{"formula": "V6NiZn", "sg": "Pm-3", "xc": "r²SCAN", "theoretical density [g/cm^3]": 6.86, "energy above the lowest-energy combination of other phases [meV/atom]": 26, "atomisation energy per atom [eV atom⁻¹]": 4.35, "density of states at the Fermi level [per eV per atom]": 1.34}
{"formula": "Cd1 Ge14 Se2", "sg": "P-3m1", "case": "temperature: 300", "xc": "Boltzmann equation in PET-MAD, on a structure that the potential relaxed and DFT didn't", "isotropic average of the lattice thermal conductivity κl at 300 K from MLP-based BTE calculations [W m⁻¹ K⁻¹]": 8.91, "maximum directional lattice thermal conductivity κ_lat at T = 300 K (BTE with MLIP force constants) [W m⁻¹ K⁻¹]": 10.76, "smallest eigenvalue of κ_lat (ML potential, phonon BTE, T = 300 K) [W m⁻¹ K⁻¹]": 5.21, "ratio of maximum to minimum directional lattice thermal conductivity at 300 K from the Boltzmann transport equation with a machine learning interatomic potential": 2.06, "average lattice thermal conductivity without isotope scattering at 300 K from the Boltzmann transport equation with a machine-learned interatomic potential [W m⁻¹ K⁻¹]": 9.54, "average phonon linewidth as a percentage of frequency at 300 K from a BTE calculation with a machine learning potential (MLP) [%]": 1.59}